Simulation summary

Within r2SCAN+rVV10, an isolated slab with 8 metal-atom layers built from bulk ferroelectric Pca21 ZrO2 in the (011) orientation (polar axis c, at +3% biaxial strain, with 1 × (OH⁻ added on the positive face and H⁺ added on the negative face) per 40 Å² cell) (remark: the same calculation in HSE06 missed its lab check; sensitive to the arrangement of H; the k-mesh can miss a band edge) is found to have an ionisation potential from the bulk valence band maximum at the positively polarised face of 7.40 eV and an E_vac − E_VBM(bulk) at the negative polar surface of 5.72 eV.

Within r2SCAN+rVV10, an unsupported 5-cation-layer HfO2 (-111) slab cleaved from the monoclinic P21/c phase (at -3% biaxial strain, bare) (remark: not checked against measurements; the k-mesh can miss a band edge) is found to have a two-surface average ionization energy (IE) of 7.17 eV, an electron affinity χ (two-surface average) of 2.76 eV and a calculated energy band gap (counting any surface states) of 4.41 eV.

a t-Hf0.5Zr0.5O2 (100) slab in vacuum (P42/nmc, 8 cation layers) (indexed on a 3.6 × 3.6 × 5.2 Å cell, Hf and Zr in alternate planes, with 2 × (O replaced by 2 F) on each face per 37 Å² cell) was studied in one-shot HSE06 on r2SCAN+rVV10 orbitals and geometries (remark: this method missed its lab check; it may have no barrier to the lower form; only metastable; the k-mesh can miss a band edge), where its depth of the bulk valence band maximum below the average of the two surface vacuum levels equals 10.61 eV.

Within one-shot HSE06 on r2SCAN+rVV10 orbitals and geometries, a freestanding TiO2 thin film with (100) surfaces and 10 cation layers derived from the orthorhombic α-PbO2-type structure (Pbcn) (indexed on a 4.5 × 5.5 × 4.9 Å cell, bare) (remark: this method missed its lab check; the k-mesh can miss a band edge) is found to have a depth of the bulk valence band maximum below the average of the two surface vacuum levels of 8.82 eV.